Calculated properties

formula  space group  functional  result
ReF5  C2/c  r2SCAN+rVV10  computed direct band gap 1.14 eV; computed fundamental gap including spin–orbit effects 1.00 eV
Ti4O7  P1  r2SCAN+U  C44 87.7 GPa; C55 94.7 GPa; C66 76.6 GPa; C14 -6.2 GPa; C15 -15.4 GPa; C16 -12.0 GPa